Calculated properties

Formula, System, Method, Remark, Result
"SiOCH model surface of methylated a-SiO₂ (2.8 Si-CH₃/nm², 1.4 OH/nm²)", "reaction OH* + iPrOH → OiPr* + H2O (iPrOH = isopropanol), 10 Pa gas pressure, 1.45 nm² cell", transition-state theory on rev-vdW-DF2//r2SCAN+rVV10, this method missed its lab check on sticking probabilities; one patch of a glass that a learned potential made; the slab may have a lower form, "log10 of the site-normalized net reaction rate in s⁻¹ at 150 °C, with competing channels neglected -7.8; log10 of the site-normalized net reaction rate in s⁻¹ at 250 °C, with competing channels neglected -6.5; log10 of the site-normalized net reaction rate in s⁻¹ at 350 °C, with competing channels neglected -5.7; log10 of the site-normalized net reaction rate in s⁻¹ at 450 °C, with competing channels neglected -5.0"
clean (0001) facet of Ru, "reaction Ru(PhEt)(Et-chd) → Ru(PhEt)* + Et-chd* (Ru(PhEt)(Et-chd) = (1-ethyl-1,4-cyclohexadiene)(ethylbenzene)ruthenium) at a full inhibitor layer of acetylacetone (enol) (bound by Hacac → C5H7O2* + ½ H2; 2.5 per nm²), 10 Pa gas pressure, 1.57 nm² cell", transition-state theory on optB88-vdW//r2SCAN+rVV10, "not checked against measurements; from a constrained structure, not a true saddle; the final products' energy is unknown; the inhibitors move aside, over an unknown barrier; with estimated vibrations", "log10 of the site-normalized net reaction rate in s⁻¹ at 150 °C, with competing channels neglected -34.3; log10 of the site-normalized net reaction rate in s⁻¹ at 250 °C, with competing channels neglected -27.8; log10 of the site-normalized net reaction rate in s⁻¹ at 350 °C, with competing channels neglected -23.3"